Simulation summary

Within r2SCAN meta-GGA, zinc interstitial at the 90° Shockley partial in Si [Fd-3m] (Burgers vector 1/6⟨112⟩, line along ⟨110⟩, glide plane (111), core structure: glide set, with the single-period reconstruction, one defect per 15.4 Å of line) is found to have a nearest-neighbor distance of Zn in bulk, q = +1 of 2.46 Å, a q_Löwdin(Zn), bulk, defect charge +1 of 1.24 e and a Hirshfeld moment on the Zn atom in the bulk crystal (q = +1) of 0.15 Bohr magnetons.
the reaction SiF3I* → SiF2I* + F* on Mo/Si-terminated tetragonal MoSi2(110) was studied in optB88-vdW//rev-vdW-DF2 (remark: not checked against measurements), where its reaction energy with each species adsorbed separately equals -0.95 eV.